First-principles data

Crystal	Symmetry	Theory	Electron-phonon resistivity at 300 K [micro-ohm cm]	experimental value
Li3CoNi3Al7	R3m	PBEsol	10	-
LiPd2Ag2	R-3m	r2SCAN	4	-
lanthanum nickel borocarbide (LaNi2B2C)	I4/mmm	r2SCAN	17	-
Li2PdPb	F-43m	r2SCAN	12	-
Heusler ScPd2Al	-	PBEsol	21	-
MgPd2Cd2	I4/mmm	r2SCAN	8	-
Ba2MgCd3	R-3m	PBEsol	86	-
PtAlO2	R-3m	PBEsol	5	-
Pd3CdPb2	P6/mmm	PBEsol	27	-
MgNbB4	P6/mmm	r2SCAN	16	-
Mg4AgAu2Bi	P4/mmm	r2SCAN	13	-
CsPd5TlTe2	P4/mmm	r2SCAN	39	-
ScMgB	P-3m1	r2SCAN	19	-
Pt4Zn3Al	I4/mmm	r2SCAN	4	-
CaZn2	Imma	PBEsol	21	-
Os2AgAu2Al3	P4mm	r2SCAN	11	-
BaRh2P2	I4/mmm	r2SCAN	36	-
ScBeSi	P6_3/mmc	r2SCAN	14	-
Na4IrGe	P4/nmm	r2SCAN	14	-
SrMg4Zn	Cmcm	r2SCAN	10	-
Sr2Au2GeSi	P-6m2	PBEsol	30	-
Mg3Rh2Hg	P4/mmm	r2SCAN	8	-
Au2PbSb	P-6m2	PBEsol	19	-
Pd3In4	P4/mmm	PBEsol	13	-
TlTa2Se4	P-3m1	PBEsol	125	-
TiP-type HfAs	P63/mmc	PBEsol	31	-
MgAg2	Cmcm	PBEsol	3	-
Li3Pd4Pb	I4/mmm	r2SCAN	9	-
AcPdSi3	I4mm	r2SCAN	17	-
Ti3Tc3BP2	P-62m	r2SCAN	42	-
LaCuAl4Ge2	R-3m	PBEsol	18	-
AlB2-type MgB2	P6/mmm	PBEsol	6	resistivity 8 μΩ cm (AlB2 type, 273 K)